{"compound": "Cd4Hg2SSe5", "space_group": "P3m1", "system": "+1% uniaxial strain along [0001]", "method": "DFT (LDA)", "V/N [A^3/atom]": 26.9}
{"compound": "Ti₂HfSi₂", "space_group": "I4/mmm", "system": "(110) in-plane biaxial strain of +2.4%", "method": "DFT-PBE", "V/N [A^3/atom]": 17.0}
{"compound": "Au2S3I", "space_group": "R-3m", "method": "SevenNet-l3i5 (machine-learned potential)", "V/N [A^3/atom]": 25.2}
{"compound": "Ni₄GeSn", "space_group": "P6̄m2", "method": "DFT-PBEsol", "V/N [A^3/atom]": 12.5}
{"compound": "Ge₁₃C₃", "space_group": "Cm", "method": "PET-OMat-S (machine-learned potential)", "V/N [A^3/atom]": 19.1}
{"compound": "Sc2AlN3", "space_group": "Immm", "method": "DFT (LDA)", "V/N [A^3/atom]": 10.0}
{"compound": "B2 RhAl", "space_group": "Pm-3m", "system": "at 5 GPa", "method": "DFT-PBE", "V/N [A^3/atom]": 13.3}
{"compound": "Sn₃CaBa₂O₉", "space_group": "Amm2", "method": "MACE-MPA-0 (machine-learned potential)", "V/N [A^3/atom]": 14.3}